Q: What does BEEF-vdW give for a vanadium-on-iron substitution in L12 FePd3 (on 1 of 8 sublattice sites) (remark: doubtful)?
A: The total magnetic moment per cell is 31.54 μ_B.

Task: estimate the HLE16 result for GaAl3As4 (Pmm2, #25).
Answer: calculated largest eigenvalue gap in the neighborhood of the Fermi level 1.801 eV and calculated energy gap between occupied and unoccupied states 1.801 eV
In the lab, Ga0.25Al0.75As (alloy, F-43m) shows a band gap of 2.0 eV (300 K, indirect, Schottky barrier photoresponse).

Task: estimate the GGA-PBEsol result for Ca3Cu2O5 (Immm, #71).
Answer: bulk modulus B 127 GPa

Task: estimate the GGA-PBEsol result for a (11-20)-oriented CoNiSn4 surface (R-3m, #166) (t_film = 4.3 Å).
Answer: average DOS within approximately ±0.2 eV of the Fermi level 0.755 states/eV per atom